First-principles data

Calculations on AtBr$_2$Cl in Cmc2$_1$, #36 with HSE06+D3(BJ) yield a K$_0$ of 14 GPa.
Calculations on AlZrHf$_5$As$_2$ in Amm2, #38 with PET-OMat-S (machine-learned potential) yield a K$_0$ of 126 GPa.